Computed values

When outward diffusion of O at the ferromagnetic Ni(111) surface (oxygen at 2.1 atoms per nm², moving from its lowest energy minimum at depths of 2.15 to 4.3 Å to its lowest at depths up to 2.15 Å) is calculated with RPBE + harmonic transition-state theory on rescaled rev-vdW-DF2 geometries and vibrations, the decimal logarithm of the rate constant k in reciprocal seconds at 200 °C is 0.9, the decimal logarithm of the rate constant k in reciprocal seconds at 300 °C is 3.0 and the decimal logarithm of the rate constant k in reciprocal seconds at 400 °C is 4.4.
When the reaction SiFN(CH3)2* → N(CH3)2* + SiF* on Si-terminated CoSi2(111) is calculated with harmonic transition-state theory on optB88-vdW//rev-vdW-DF2 (remark: the same calculation in rev-vdW-DF2 missed its lab check on barriers), the log10 k_f(200 °C) in s⁻¹ is 7.2, the log10 k_f(300 °C) in s⁻¹ is 8.2, the log10 k_f(400 °C) in s⁻¹ is 8.9 and the log10 k_b (s⁻¹ per site, unit coverages) at 300 °C is 10.6.
When the gas-phase DEA pathway of Ga(NCO)₃ with Ga(NCO)₂⁻ as the ionic fragment and NCO as the neutral fragment is calculated with B2GP-PLYP-D3(BJ)//ωB97X-D3(BJ) (remark: not checked against measurements), the E_th (thermochemical, 0 K) is 1.18 eV.
When the IDB* configuration of the (101̄0) inversion domain boundary in GaN (P6₃mc) (2% biaxial compressive strain in the plane, periodic repeat of 31 Å) is calculated with HSE06 on r2SCAN geometries (remark: not checked against measurements; a shift away from the gap comes only from the repetition), the calculated BGN is -0.011 eV, the valence-band offset relative to the perfect crystal (positive when the edge is higher) is -0.006 eV and the E_CBM − E_CBM(perfect crystal) is 0.005 eV.
We ran transition-state theory on rev-vdW-DF2//r2SCAN+rVV10 (no better than guessing on published processes) on the initial uptake of MoO2Cl2 after the inhibitor acetylacetone (enol) (100 Pa; a full layer wherever it stays) on bare Mo(110) vs. a-HfO₂ (6.7 OH/nm²) (10 Pa precursor partial pressure) (remark: this method missed its lab check on sticking probabilities; first steps on ideal surfaces, not a film's selectivity; one patch of a glass that a learned potential made; this approach missed its lab check on selectivity; uptake on HfO2 is rough; uptake on Mo(110) is rough) and found that its base-10 logarithm of the uptake rate on Mo(110) relative to HfO₂ at 250 °C is 2.6.
We ran r2SCAN+rVV10 on a free-standing (110) slab of monoclinic (P21/c) HfO₂ with 8 cation layers (exchange of one O for 2 F on both faces, 1 per face per 38 Å² cell) (remark: not checked against measurements) and found that its average bond length of surface F bonded to 1 cation is 1.91 Å, its mean q_Bader of surface F bound to 1 cation is -0.70 e, its avg. bond length of surface F (CN = 2) is 2.13 Å, its avg. Bader charge of surface F (CN = 2) is -0.76 e, its avg. bond length of surface O (CN = 3) is 2.09 Å and its avg. Bader charge of surface O (CN = 3) is -1.29 e.
When the Al_Si–B_Si center in diamond cubic Si (Fd3̄m) (lowest formation energy configuration for each q) is calculated with HSE06, the ΔE_f (q = 0) at a hydrostatic volume change ΔV/V_0 = -1.5% is -102 meV, the ΔE_f (q = 0) at a hydrostatic volume change ΔV/V_0 = +1.5% is 90 meV, the strain-induced change in formation energy of the defect in charge state 0, most favourable orientation, (001) biaxial strain of -2% is -274 meV, the formation energy at -1% strain under [110] uniaxial stress relative to the unstrained crystal, charge state 0, energetically most favourable orientation is -100 meV and the formation energy at +1% strain under [110] uniaxial stress relative to the unstrained crystal, charge state 0, energetically most favourable orientation is 0 meV.
We ran PBEsol on InP (F-43m) (in compression along [111], other stresses relaxed) (remark: not checked against measurements) and found that its ideal compressive strength (first maximum of the true stress) is 15.4 GPa and its engineering compression strain ε_peak corresponding to the peak stress is 21.1 %.
We ran r2SCAN+rVV10 on a shorted capacitor of wurtzite Al0.67Sc0.33N (0001) between Pt(111) electrodes (8 cation planes thick, ordered alloy with zigzag chains of the rarer cation, fcc Pt strained to fit the film, abrupt single-domain model, with Si in place of all the outermost cations at its top interface, polarized away from the top interface, planes counted from the interface that the polarization points away from) (remark: not checked against measurements) and found that its cation ⟨q_Bader⟩ in cation layer 7 is 2.23 e and its cation ⟨q_Bader⟩ in cation layer 8 is 2.18 e.
When the hcp Ru(0001) / one sheet of 2H-MoS2 / hcp Ru(0001) junction (listed from the bottom up, matched at 4:3:4 surface cells, strained by up to 1%, each crystal's close-packed rows turned from the last one's by 30° then 30°, taking the sheet's zigzag rows) is calculated with rev-vdW-DF2 (remark: the same calculation in r2SCAN missed its lab check; an idealized interface), the work of adhesion (between the 2H-MoS2 and the upper Ru) is 1.65 J/m².
We ran r2SCAN+rVV10//rev-vdW-DF2 on the reaction Me-amd* + CH3CH2OH* → HMe-amd* + CH3CH2O* on Ir(111) (HMe-amd: N,N'-dimethylacetamidine, Me-amd: N,N'-dimethylacetamidinate) (remark: not checked against measurements) and found that its ΔE of reaction with adsorbates at infinite separation is 0.19 eV.
We ran r2SCAN+rVV10 on the reaction MoCl5 → MoCl4* + Cl* at a full inhibitor layer of acetylacetone (enol) (bound by Hacac → C5H7O2* + ½ H2; 3.3 per nm²), less one molecule per cell, on pristine Mo(110) (A = 1.54 nm² per cell) (remark: not checked against measurements) and found that its reaction energy from the separated reactants to the adsorbed products is -3.27 eV.
When 4H-SiC (P63mc) with P on 1.56% of the C sites (7.6×10²⁰ cm⁻³) (periodic array of neutral dopants, site beside 4 Si (hexagonal), at the undoped r2SCAN lattice, site symmetry 3m, no spin-orbit coupling) is calculated with r2SCAN (remark: not checked against measurements; another form is close in energy, and other methods may prefer it), the shift of the valence band maximum on doping, referenced to the host atomic cores is -0.004 eV, the remaining spectral weight at the top of the valence band is 98 %, the atom-projected weight of P at the valence band edge E_V is 2.3 %, the CBM energy of the doped crystal relative to the pristine CBM, after alignment at the host cores is -0.082 eV, the fraction of spectral weight preserved at the conduction band edge is 95 % and the fraction of the conduction band edge state on phosphorus is 1.9 %.
We ran r2SCAN+rVV10 on a van der Waals stack of 5 WSe₂ monolayers arranged as AbA BaB AbA BaB AbA (stacking written from the bottom layer up, anion sites capitalized) and found that its in-plane lattice parameter a constrained to the monolayer value is 3.303 Å.
We ran RPBE//r2SCAN+rVV10 on the reaction MoOCl4 → MoOCl3* + Cl* on pristine Co(0001) (A = 0.84 nm² per cell) (remark: r2SCAN+rVV10 missed its lab check on barriers; a lower path may exist; its electronic state is in doubt) and found that its energy of the transition state with respect to the separated reactants is -1.18 eV.
We ran HSE06 on B_O in cuprite Cu₂O and found that its zero-phonon line for electron capture in charge state +1 is 1.17 eV, its d_FC (electron capture, initial charge state +1) is 0.36 eV, its mean phonon energy E_ph for capture of an electron by the +1 charge state is 53 meV, its classical energy barrier to non-radiative electron capture by the defect in charge state +1 is 0.47 eV, its E_em (radiative e⁻ capture, initial charge +1) is 0.82 eV and its PL band width W(300 K) for electron capture by the +1 state is 0.37 eV.